Task: estimate the one-shot HSE06 on r²SCAN+rVV10 orbitals and geometries result for a slab model of the orthorhombic Pca21 Hf0.5Zr0.5O2 (010) surface (free-standing, 2 cation layers) (polar axis along c, alternating Hf and Zr planes, 2 H2O adsorbed per 27 Å² surface cell on each side) (remark: not checked against measurements; sensitive to the arrangement of H; the k-mesh can miss a band edge).
Answer: ionisation energy (mean of both faces) 8.01 eV, electron affinity (mean of both faces) 1.56 eV and calculated band gap (counting any surface states) 6.45 eV